Simulation summary

Task: estimate the EAM (force field) result for rhombohedral Mo2Ti3 (R-3m).
Answer: lowest zone-center optical phonon frequency (negative if imaginary) 172.5 cm⁻¹

Q: What does r2SCAN meta-GGA give for a neutral niobium antisite on the ruthenium site (Nb_Ru) (next to 1 Nb, 3 Ta and 4 Ti) in trigonal NbRu6Ta2Ti3 (P-3m1) (36 atoms per supercell)?
A: The average outward breathing displacement of the defect's nearest neighbours is -0.008 angstrom and the maximum change in position of a host atom is 0.050 angstrom.

Q: What does GGA-PBEsol give for the (110) face of tetragonal CuTi3 (P4/mmm) (t_film = 8.1 Å)?
A: The work function φ is 4.04 eV.

Q: What does r2SCAN meta-GGA give for the (100) face of tetragonal Ga2IrTi5 (I4/mmm) (t_film = 4.5 Å)?
A: The density of states within about 0.2 eV of the Fermi energy is 1.177 states/eV per atom.